Computed values

## orthorhombic Mg2Cd2SSeTe2 [Pmm2]
PET-MAD-S 1.6+D3(BJ) (machine-learned potential) results
E_f: -0.97 eV atom⁻¹

## HfNbSeSTe2, Bi substituting for Se in a sheet, 1 in 6
DFT-r2SCAN results
WF: 4.69 eV

## Mg4SSe3 [R3m], (11-20) surface, 10.3 Å film
SCAN results
remark: doubtful: it includes the strain energy of another functional's geometry
surface energy per unit area: 0.58 J m-2

## InGaP2 [R-3m], (11-20) surface, 3.7 Å film
DFT-PBEsol results
WF: 4.75 eV

## HfPtGe2 [Pmn21], (100) surface, 3.8 Å film
DFT-r2SCAN results
computed direct gap Eg,dir: 0.184 eV

## (10-10) hexagonal AgTiGe surface [P-62m], 5.8 Å film
DFT-PBE results
density of states within about 0.2 eV of the Fermi energy: 0.942 states/eV per atom
spin polarization near EF: 4.77 %
largest on-site spin moment: 0.269 Bohr magnetons

## orthorhombic AlIn2GaTe4 [I222]
HSE03 results
remark: doubtful: it includes the strain energy of another functional's geometry
E_mix (ref. In3GaTe4 and Al3GaTe4, both I-42m): 69.52 meV/atom

## wurtzite gallium monophosphide [P63mc], neutral vacant Ga site, 36-atom cell
DFT-PBE results
average outward breathing displacement of the defect's nearest neighbours: -0.102 Å
maximum host-atom displacement: 0.129 Å

## HfO2 [Pca21], (100) surface, 10.4 Å film
HSE06@PBE results
computed direct gap Eg,dir: 5.985 eV
lab value: bulk HfO2 (phase not stated): smallest direct gap 5.9 eV

## rhombohedral ordered Mg0.5Zn0.5S [R3m]
DFT-PBEsol results
mean atomic volume: 20.8 Å3/atom

## MoAg [P21/m]
DFT-PBEsol results
remark: without LO-TO splitting
maximum zone-center phonon frequency (no LO-TO splitting): 228 cm⁻¹

## indium mononitride, (11-20) thin film, about 7 Å thick, with Ga for the outermost In
RPBE results
electron affinity χ: 4.70 eV

## (100) tetragonal BaCdPF surface [P4/nmm], 10.9 Å film
r²SCAN+D3(BJ) results
surface energy per unit area: 0.89 J m-2

## orthorhombic InGa2P3 [Imm2]
WC results
computed direct gap Eg,dir: 1.220 eV

## monoclinic RuNiGeSi [P21]
DFT-PBE results
compression modulus: 177 GPa

## (10-10) trigonal Al6C3SeS2 surface [P31m], 10.4 Å film
DFT-PBE results
remark: doubtful: it includes the strain energy of another functional's geometry
surface energy per unit area: 1.12 J m-2